Computed values

- PdNiSi2 [Pmn21], (010) surface, 10.7 Å film: DFT-PBE E_surf 1.6 J/m²